First-principles data

* MoBr₄* + SiH₃* → MoBr₃* + SiH₃Br* on Mo/Si-terminated t-MoSi₂(110): harmonic transition-state theory on r²SCAN+rVV10//rev-vdW-DF2 (remark: the same calculation in rev-vdW-DF2 missed its lab check on barriers) log10 of the forward rate constant in s⁻¹ at 200 °C, per site at unit coverages 6.3, log10 of the forward rate constant in s⁻¹ at 300 °C, per site at unit coverages 7.6, log10 of the forward rate constant in s⁻¹ at 400 °C, per site at unit coverages 8.6, log10(k_rev/s⁻¹) at 300 °C, per site at unit coverages 13.1